formula	space group	system	functional	remark	result
RhRb4O4	C2/m	-	vdW-DF-cx	-	total magnetic moment per atom 0.3 Bohr magnetons per atom
GaAl2P2Sb	I-4m2	(100) surface, 4.0 Å film	DFT (r2SCAN)	-	specific surface energy 0.6 J m⁻²
GaZn2Y	-	(10-10)-oriented slab, film thickness ~7 Å, plane indexed on the ordered lattice	WC	doubtful	density of electronic states g(E) within roughly 0.2 eV on either side of the Fermi level 0.490 states/eV per atom
Pd3Ti5	P4/mmm	-	hybrid DFT (HSE06)	-	computed E_g 0.0 eV
AuSn3Sb2	I4/mmm	Mg substituting for Sn (next to 4 Au and 2 Sb), 1 in 15	DFT (r2SCAN)	-	density of electronic states g(E) within roughly 0.4 eV on either side of the Fermi level 0.429 states/eV per atom
In2Si2O7 (indium disilicate)	C2/m	Pt_In, 1/6 substitution	DSH	-	computed largest gap near E_F 5.055 eV; computed ε(lowest unoccupied) − ε(highest occupied) 5.055 eV; total magnetic moment per cell 1 Bohr magnetons; largest single-site spin moment (m_max) 0.666 Bohr magnetons
delta-Al3Pd2	P-3m1	-	MS1	-	density of electronic states g(E) within roughly 0.4 eV on either side of the Fermi level 0.235 states/eV per atom
SnMg4Sb	P4/mmm	-	DFT-LDA	doubtful: it includes the strain energy of another functional's geometry	heat of formation -0.2 eV/atom
PtPbNi2O6	R3	-	DFT (PBEsol)	-	unit-cell edge length a 5.233 Å; c 13.91 Å
HfTaNi6	P-6m2	neutral Ni vacancy (site 1 of 2), 24-atom cell, from the pure elements	DFT (r2SCAN)	-	formation energy 1.8 eV
In3Se4	R-3m	Mg_In (3-fold site), 1/12 substitution	DFT (r2SCAN)	doubtful: it includes the strain energy of another functional's geometry	energy of substitution -1.3 eV
Nb3C2	R-3c	V_Nb[0], supercell size: 40 atoms, chemical potential limit: C-rich	DFT (PBEsol)	-	formation energy 3.9 eV
ZnTa2Ti2	Fmmm	(010)-oriented surface, 8.7 Å thick film	DFT-LDA	-	workfunction 4.0 eV
Bi2Ir	C2/m	(110)-oriented surface, 7.8 Å thick film	TM	-	density of electronic states g(E) within roughly 0.2 eV on either side of the Fermi level 0.575 states/eV per atom
Fe5As	Cmmm	(010) surface, 11.8 Å film	hybrid DFT (HSE06)	doubtful	workfunction 4.7 eV
WTaS4	Pmmn	vanadium atom occupying a tantalum lattice site, 1/4 substitution	rVV10	-	energy of substitution 0.6 eV